Computed values

Compound	Symmetry	System	Functional	Cr–O distance (5th to 6th nearest O atoms) [angstrom]	k_stretch(Cr–O) for the 5th–6th nearest O [eV/Å²]
β-Ga2O3	C2/m	Cr on Ga's site, octahedral Ga site, charge +1, 2 unpaired electrons	DFT-r2SCAN	2.03	3.4